{"formula": "ordered CaMgSi₀.₇₅Ge₀.₂₅", "sg": "I4mm, No. 107", "xc": "HSE06 hybrid DFT", "computed energy gap [eV]": 0.50}
{"formula": "Y4CoCuS2", "sg": "Amm2", "xc": "WC", "heat of formation [eV atom⁻¹]": -1.22}
{"formula": "tantalum monophosphide (TaP)", "sg": "I4₁md, No. 109", "case": "ε_[001] = +1%, uniaxial", "xc": "Hartree-Fock+SOC", "strain energy Es [meV/atom]": 1.511, "uniaxial tensile stress (negative in compression) [GPa]": 3.438}
{"formula": "NiRhPdGa", "sg": "F-43m", "case": "+2% biaxial strain in the (001) plane, other dimensions held", "xc": "TM", "DOS within ~0.2 eV of EF [states/eV per atom]": 1.000, "Fermi-surface average of vF [10⁵ m/s]": 1.828, "spin polarization ratio near the Fermi energy [%]": -76.37, "largest atomic spin magnetic moment [μB]": 0.745}